Computed values

With PBEsol, we obtain for the titanium cobalt germanide TiCoGe (P-62m) (+1.2% biaxial strain in the (0001) plane) (remark: without LO-TO splitting) a highest zone-center phonon frequency of 315 cm⁻¹.

Calculations on the scandium gallium aluminum nitride ScGaAlN3 (Imm2) (-3% biaxial strain in the (001) plane) with TASK yield a calculated smallest direct gap of 2.574 eV.